Computed values

formula  space group  experiment  functional  remark  E_form [eV atom⁻¹]
Al2Ta3Zr  Fmm2  -  r2SCAN meta-GGA  -  -0.23
BaLi2SbP  I4mm  -  DFT-LDA  -  -0.88
InAlSe4  C2/m  -  optPBE-vdW  -  -0.50
Ti6Cd2LiC3  Cm  -  AM05  doubtful: it includes the strain energy of another functional's geometry  -0.52
ScCd2Ge  P4/mmm  -  r2SCAN meta-GGA  -  -0.35
NaCs2AsBrCl5  I4mm  -  MACE-MPA-0 (machine-learned potential)  -  -1.56
RhCoIr2Ba2B4  C222  -  HSE06 hybrid DFT  -  -0.49
GaMg2Si  Amm2  -  r2SCAN+SOC  -  -0.12
V2Ta3N5  P-6m2  -  r2SCAN meta-GGA  -  -1.29
W4SiC2P  P-6m2  -  AM05  -  0.00
FeScB2O6  R-3  -  HSE06 hybrid DFT  not the ground state  -2.65
IrAsSe  P213  -  vdW-DF2  -  -0.40
Ca4Ga6O13  I-43m  -  DFT (PBEsol)  -  -2.32
Y2CoAl3  Cm  -  DFT-LDA  doubtful: it includes the strain energy of another functional's geometry  -0.44
MnIrO3  R-3  -  r2SCAN meta-GGA  not the ground state  -1.26
α-RbN3  -  formation enthalpy = -0.29 kJ/mol  PET-OMAD-S (machine-learned potential)  -  -0.25